First-principles data

An O atom (of a hydroxyl; neighbours Zn at 1.93 Å (which has 4 O), Ga at 1.99 Å (5 O); H at 0.991 Å; 0.99 Å from the defect) at interstitial H (charge -1; as a hydroxyl; nearest metals Zn at 2.3 Å, Zn at 2.3 Å, Ga at 2.5 Å, Ga at 2.8 Å and In at 3.0 Å) in amorphous In-Ga-Zn oxide (In:Ga:Zn = 1:1:2) was studied in LAK ΔSCF on r2SCAN geometries (remark: a learned potential made the glass; metals trap two of the electrons, and in HSE06 such forms are almost never as stable as charge +1; without the cell's charged background, about 0.2 eV higher per unit of positive charge), where its EB(O 1s) − ⟨EB(O 1s, defect-free film)⟩ equals 0.55 eV. the NH3-assisted H2O2 oxidation of the Si-Si bond of the Si model cluster SiH2(SiH3)-SiH3 in aqueous solution (3 further explicit waters, etchant at 1 mol/L, its parts already together, multistep oxidation) was studied in LC-ωPBE-D3(BJ)/SMD//B3LYP-D4 (remark: this method missed its lab check; the change with temperature is unreliable), where its log10 of the Eyring rate constant per bond (s⁻¹) at 80 °C and 1 M preassociated etchant equals -4.3. An isolated [2-1-10] nanowire with a diameter of 0.48 nm, made of tantalum disilicide (TaSi2) [P6_222] (6 atoms per repeat, as Ta2Si4) was studied in r2SCAN (remark: partly reconstructed from the ideal cut), where its mean change in bond length after relaxation, relative to the as-cut structure equals -2.4 % and its maximum transverse internuclear separation d_max in the wire equals 3.2 angstrom. Within PBEsol, diffusion of the Si self-interstitial along the metastable form of the coincidence interface of Si-terminated NiSi2(111) with N-terminated TiN(111) (matched at 7:12 surface cells, rotated by 10.9°, TiN strained by -2.8% and -2.8%) (remark: the same calculation in r2SCAN missed its lab check; an idealized interface; a path might leave an antisite behind; the defect's lowest form includes an antisite, and might come apart; the clean interface may be only metastable) is found to have a lowest activation energy for migration along the boundary minus that in the bulk of 0.43 eV and a migration barrier in the easiest direction minus the bulk's, plus the segregation energy of -3.84 eV. the gas-phase ligand exchange TiF4 + AlH(CH3)2 → TiHF3 + Al(CH3)2F was studied in ωB97X-D3(BJ), where its reaction entropy change ΔS at 298 K and a pressure of 1 bar equals 15.9 J/(mol K) and its ΔZPE_rxn equals 0.8 kJ mol⁻¹. Within transition-state theory with Eckart tunneling on CCSD(T)//ωB97X-D3(BJ), the gas-phase protolysis WOCl4 + HI → WOCl3I + HCl (remark: the same calculation in ωB97M-V missed its lab check on rates; its basis overbinds saddles with such heavy atoms, so the barrier is probably too low) is found to have a log10(k∞/cm³ molecule⁻¹ s⁻¹) at 100 °C of -19.6, a log10(k∞/cm³ molecule⁻¹ s⁻¹) at 200 °C of -18.3, a log10(k∞/cm³ molecule⁻¹ s⁻¹) at 300 °C of -17.4 and a log10(k∞/cm³ molecule⁻¹ s⁻¹) at 400 °C of -16.7. Within PBEsol + Boltzmann transport with a constant mean free path, tetragonal trinickel phosphide (r2SCAN structure) (remark: the same calculation in r2SCAN missed its lab check; so anisotropic that a polycrystal's value can lie far from the mean) is found to have a low-field Hall coefficient R0 for H ∥ a at T = 295 K of -0.997 ×10⁻¹⁰ m³/C, an ordinary Hall resistivity per unit field ρH/B at 295 K for weak B along c (negative for electron-like conduction) of 5.93 ×10⁻¹⁰ m³/C and a direction-averaged initial slope dρ_H/dB of the ordinary Hall resistivity at 295 K (negative if electron-like) of 1.31 ×10⁻¹⁰ m³/C. Within RPBE//r2SCAN+rVV10, the etch step *GaF3 + HF(g) → *GaF3-F + H (on 1 O) (HF splitting its H-F bond) on fluorinated β-Ga2O3(010), with 2.9 terminal F and 8.7 bridging F per nm² (1.37 nm² cell) (remark: not checked against measurements; the surface is metastable, as it has a lower form) is found to have an adsorption energy E_ads before reaction (negative = exothermic) of -0.72 eV and a reaction energy ΔEr (product relative to isolated reactants) of -0.33 eV. a bilayer of WSSe (Se-W-S from the bottom) on WSSe (S-W-Se from the bottom) sliding from AbA BaB to AbA CbC stacking (sites lettered from the bottom, anions in capitals) was studied in optB86b-vdW (remark: not checked against measurements), where its a (constrained to the monolayer lattice constant aML) equals 3.232 angstrom. Within r2SCAN with semicore states, an O atom (bonded to 3 Ga at 1.89 to 2.04 Å) in amorphous In-Ga oxide (In:Ga = 3:1) (defect-free, quenched sample 1) (remark: such values missed their lab check; a learned potential made the glass) is found to have a ¹⁷O quadrupole coupling C_Q (eQV_zz/h) of 3.26 MHz. Within r2SCAN, Zr substituting for Ni at the Σ9 (221)[1-10] symmetric tilt grain boundary in CsCl-type NiAl (one Zr atom per 0.25 nm² of boundary, pulled along its normal at 0 K with the lateral lattice held, 56-site bicrystal 4.0 Å across at its narrowest with boundaries 14 Å apart, strain counted from the clean bicrystal's length, tension positive) (remark: a lower structure of the boundary may exist) is found to have a normal stress at 0% strain of -9.9 GPa, a normal stress at 3% strain of -1.5 GPa, a normal stress at 6% strain of 5.4 GPa, a normal stress at 9% strain of 10.4 GPa, a normal stress at 12% strain of 13.9 GPa and a normal stress at 15% strain of 15.9 GPa. Within ωB97M-V/C-PCM//B3LYP-D4 with no outer waters and a literature proton hydration energy, the ligand exchange reaction [PtCl5(OH)]²⁻ + Cl⁻ + H⁺ → [PtCl6]²⁻ + H2O in water (remark: not checked against measurements, and ωB97M-V/SMD's mean absolute error on binding constants is 8.1 log units) is found to have a log K at 25 °C of 8.3. Within rev-vdW-DF2, the MoF6* + B* → MoF5* + BF* step on the (110) surface of Mo (remark: further bonds break past the saddle) is found to have a TS Mo···F distance (bond cleavage) of 1.95 angstrom, a fluorine-boron distance in the activated complex (bond being formed) of 2.13 angstrom, a ν‡ (magnitude of the imaginary frequency, fixed slab) of 146 1/cm, a net Bader charge of the adsorbate at the transition state of -1.62 e and a zero-point energy correction to the forward activation energy of -0.04 eV. Within r2SCAN on HSE06 geometries, a substitutional aluminum impurity at the hafnium site (Al_{Hf}) in polar orthorhombic hafnium oxide [Pca2_1] (charge +1, spin 1, about C1 symmetry, nucleus: O with 1 Al at 2.02 Å and 2 Hf at 2.16 to 2.31 Å, with the most spin, mean of 2 alike) (remark: a lower, rearranged state exists; the electron may be partly the host's own) is found to have a ¹⁷O quadrupole coupling constant of -11.6 MHz and a site spin magnetisation (Voronoi-cell integration) of 0.728 electrons. An O atom (bonded to 4 Zn; 3.55 Å from the defect) at interstitial H (charge -1; as a hydroxyl; nearest metals Zn at 2.5 Å, Zn at 2.6 Å, Zn at 2.7 Å, Zn at 3.0 Å and Zn at 3.0 Å) in amorphous Ga-Zn oxide (Ga:Zn = 1:5) was studied in LAK on r2SCAN geometries (remark: such values missed their lab check; a learned potential made the glass; it may ionize in a larger cell; metals trap two of the electrons, and in HSE06 such forms are almost never as stable as charge +1), where its ¹⁷O quadrupole coupling C_Q (eQV_zz/h) equals 2.58 MHz. Within unimolecular rate theory on ωB97M(2)//PBE0-D3(BJ), gaseous AlBrI2 (10 Pa in 100 Pa of N2) (remark: the same calculation in ωB97M-V missed its lab check on main-group rates) is found to have a log10 of an upper bound on the total one-step unimolecular decomposition rate in s⁻¹ at 100 °C of -31.6, a log10 of an upper bound on the total one-step unimolecular decomposition rate in s⁻¹ at 200 °C of -22.3, a log10 of an upper bound on the total one-step unimolecular decomposition rate in s⁻¹ at 300 °C of -16.4 and a log10 of an upper bound on the total one-step unimolecular decomposition rate in s⁻¹ at 400 °C of -12.2.